Si0.46875Ge0.53125/Si0.25Ge0.75 on Si0.25Ge0.75(001); HSE06 + spin-orbit coupling; conduction-band edge of Si0.25Ge0.75 above that of Si0.46875Ge0.53125 0.228 eV; valence-band edge of Si0.46875Ge0.53125 above that of Si0.25Ge0.75 -0.140 eV; calculated band gap of Si0.46875Ge0.53125 0.836 eV; calculated band gap of Si0.25Ge0.75 0.925 eV